| Compound | Symmetry | System | Functional | Average volume per atom [Å3/atom] |
|---|---|---|---|---|
| ScTaO3S | No. 2 | - | r2SCAN+rVV10 | 13.5 |
| PbYAuO5 | No. 19 | spin-unpolarized | r2SCAN+rVV10 | 14.5 |
| LaAg3Sb2 | P-6m2 | - | r2SCAN+rVV10 | 23.8 |
| RuInAs2 | No. 6 | - | r2SCAN+rVV10 | 19.1 |
| Mo2CoNiPt3 | No. 11 | - | r2SCAN | 14.0 |
| Hf2TiN4 | No. 62 | - | r2SCAN | 11.0 |
| MgSn3Te4 | No. 221 | - | r2SCAN+rVV10 | 30.4 |
| ScHf2N | No. 20 | - | r2SCAN | 17.6 |
| ZnHfN | No. 7 | - | r2SCAN | 12.9 |
| MnTi2F9 | No. 164 | - | r2SCAN | 15.3 |
| MgNiFeSnSe4 | Pmm2 | - | HSE06+D3 | 21.8 |
| Sc2S5 | No. 2 | - | r2SCAN+rVV10 | 24.4 |
| BaCo2O3 | No. 141 | - | r2SCAN | 13.8 |
| NaLiLu2(NO3)8 | No. 1 | - | HSE06 | 16.8 |
| HfZrPt2GeSi | P21/m | - | r2SCAN+D4 | 16.5 |
| Ba2Si(BF4)2F6 | No. 12 | - | r2SCAN | 12.9 |